Simulation summary

crystal & case & method & remark & specific resistance added to the clean boundary's [fΩ m²] & specific resistance [fΩ m²] & mean electron reflection probability [%] & Landauer conductance per area [×10¹⁵ S/m²] \\
\hline
Mn-decorated (11-21)[1-100] symmetric tilt grain boundary in hcp Ru & substituting for Ru, 2.39 solute atoms per nm² & r2SCAN + Landauer transport & this method missed its lab check on pure metals' clean boundaries; the functionals differ widely on the added resistance; what a magnetic solute adds depends strongly on the functional; may not be converged & 0.086 & 0.482 & 43.1 & 0.8933 \\
Ag at the Σ17 (410)[001] symmetric tilt grain boundary in fcc Cu & substituting for Cu, 1.26 solute atoms per nm² & LAK + Landauer transport & the same calculation in r2SCAN missed its lab check on pure metals' clean boundaries; may not be converged & 0.010 & 0.143 & 13.9 & 0.9742 \\
Ni at the Σ3 (111)[1-10] symmetric tilt grain boundary in bcc Mo & substituting for Mo, 2.91 solute atoms per nm² & LAK + Landauer transport & the same calculation in r2SCAN missed its lab check on pure metals' clean boundaries & 0.037 & 0.841 & 49.5 & 0.5882 \\
Si_Al substitution at the Σ3 (111)[1-10] STGB in CsCl-type NiAl & 1.76 solute atoms per nm² & r2SCAN + Landauer transport & this method missed its lab check on pure metals' clean boundaries; may not be converged & 0.031 & 0.731 & 44.1 & 0.6038 \\
Ta substituting for Al at the Σ5 (310)[001] symmetric tilt grain boundary in CsCl-type RuAl & 1.18 solute atoms per nm² & LAK + Landauer transport & the same calculation in r2SCAN missed its lab check on pure metals' clean boundaries; the solute hardly binds there; the solute's site lies off the boundary plane; may not be converged & 0.020 & 2.59 & 77.1 & 0.2976 \\